- α-rhombohedral B, Co_B center (7-fold site), site fraction 1/48: DFT-PBEsol calculated maximum bandgap in the neighbourhood of the Fermi energy 0.802 eV, calculated occupied-unoccupied gap 0.802 eV; vs experiment: undoped B (phase not stated): band gap 1.44 eV (thermal gap from intrinsic conduction, resistance versus temperature)
- In2GaAlO6 [R-3]: DFT-PBEsol ΔHf -2.03 eV atom⁻¹
- (010) Ba2PtAuAl4 surface [Amm2], 4.3 Å thick layer: DFT-PBEsol density of states within about 0.2 eV of the Fermi energy 0.634 states/eV per atom
- (100) LaRhPdP2 surface [P4/nmm], 8.4 Å thick layer: DFT-r2SCAN vacuum work function 4.03 eV
- Ba3SrTa2O9 [P-3m1], H_O center (6-fold site), site fraction 1/27: DFT-PBEsol ΔE_sub 5.15 eV
- Zn2SeTe [P1], P_Se center (site 1 of 2), site fraction 1/8: DFT-HSE06 calculated maximum bandgap in the neighbourhood of the Fermi energy 1.983 eV, calculated occupied-unoccupied gap 0.000 eV; vs experiment: undoped ZnSe0.5Te0.5 (alloy, F-43m): band gap 2.3 eV
- Sb4SeTe5 [R3m]: DFT-r2SCAN calculated maximum bandgap in the neighbourhood of the Fermi energy 0.294 eV, calculated occupied-unoccupied gap 0.294 eV
- GaS2 [P-1]: r²SCAN+D3(BJ) electron effective mass m* 0.40 m0